DFT results

gaseous SnHMe3⁺, doublet, cation of: hydridotrimethyltin
functional: ωB97X-D3(BJ)
maximum bond angle θ(C-Sn-H): 118 deg